PBE gives Al3La2O9Y [P4/mmm] (-0.75% biaxial strain parallel to (001)) an electron band mass of 0.53 m_e. LDA gives TaVO5 [Pm] (at 9 GPa) a hole eff. mass (directional harmonic avg.) of 1.747 m_e. LDA predicts that SnSeTe [P-6m2] (on the lattice of MoSeTe) has an electronic density of states near the Fermi level (within about 0.2 eV) of 0.648 states/eV per atom. r²SCAN predicts that Hf5Sr [P2/m] has a shortest bond length from Sr to its first coordination sphere of 3.180 Å and a longest Sr bond length in the first coordination shell of 3.626 Å.